DFT results

Within r2SCAN, an O atom (bonded to 2 In, 1 Ga and 1 Zn; 3.03 Å from the defect) at an O vacancy holding two H (charge +2; as one H on metal and a hydroxyl; the missing O was bonded to 3 In; nearest metals In at 2.0 Å, In at 2.3 Å, In at 2.6 Å, In at 2.9 Å and In at 3.3 Å) in a-In–Ga–Zn–O with cation ratio In:Ga:Zn = 5:1:6 (remark: such values missed their lab check; a learned potential made the glass) is found to have a quadrupole coupling C_Q of ¹⁷O of -1.27 MHz and a field-gradient asymmetry η of 0.77.
An O atom (bonded to 2 In, 1 Ga and 1 Zn; 3.63 Å from the defect) at interstitial H (charge -1; as a hydroxyl; nearest metals Zn at 2.1 Å, Zn at 2.3 Å, Ga at 2.3 Å, In at 2.7 Å and In at 3.0 Å) in a-In–Ga–Zn–O with cation ratio In:Ga:Zn = 2:1:1 was studied in HSE06 on r2SCAN geometries (remark: such values missed their lab check; a learned potential made the glass; it may ionize in a larger cell; metals trap two of the electrons, and in HSE06 such forms are almost never as stable as charge +1), where its quadrupole coupling C_Q of ¹⁷O equals -2.44 MHz.